Au1 La4 Pt3 (space group Pmm2, no. 25), neutral Au self-interstitial, 32-atom simulation cell | WC | density of states within about 0.4 eV of the Fermi level 0.715 states/eV per atom
Ti2CSb (space group R-3m) | DFT (r2SCAN) | density of states within about 0.4 eV of the Fermi level 0.786 states/eV per atom
In3 Mg1 Pd4 (space group I4/mmm, no. 139) | MS-B86bl | density of states within about 0.4 eV of the Fermi level 0.345 states/eV per atom
Cr3 Pd1 (space group Pm3̄n, no. 223) | DFT (r2SCAN) | density of states within about 0.4 eV of the Fermi level 1.341 states/eV per atom
C1 Ge2 Si5 (space group P3m1, no. 156) | vdW-DF-cx | density of states within about 0.4 eV of the Fermi level 0.092 states/eV per atom
CaAgAl6 (space group P4/mmm) | hybrid DFT (HSE06) | density of states within about 0.4 eV of the Fermi level 0.213 states/eV per atom
MgZr2Al (space group P4/mmm), neutral Ar interstitial, 36-atom cell | DFT-PBEsol | density of states within about 0.4 eV of the Fermi level 0.733 states/eV per atom
C1 N4 Nb1 Ti4 (space group I4/mmm, no. 139), neutral vacant N site (next to 6 Ti), 50-atom simulation cell | DFT-PBEsol | density of states within about 0.4 eV of the Fermi level 0.405 states/eV per atom
Au9 Ca2 Sn1 (space group C2/m, no. 12), Au-site Cd (6-fold site), site fraction 1/27 | hybrid DFT (HSE06) (remark: doubtful: the cells may differ in a second way, such as a distortion that only some of them made, so their differences needn't come from the stated change) | density of states within about 0.4 eV of the Fermi level 0.301 states/eV per atom
Ag1 Cu2 O4 (space group C2/c, no. 15) | hybrid DFT (HSE06) | density of states within about 0.4 eV of the Fermi level 0.207 states/eV per atom
Bi3 O7 Si1 (space group P6₃, no. 173), neutral vacant Si site, 44-atom simulation cell | hybrid DFT (HSE06) | density of states within about 0.4 eV of the Fermi level 0.002 states/eV per atom
Ir2Ni (space group Pnma), neutral Ir vacancy (site 2 of 2), 24-atom cell | hybrid DFT (HSE06) | density of states within about 0.4 eV of the Fermi level 0.927 states/eV per atom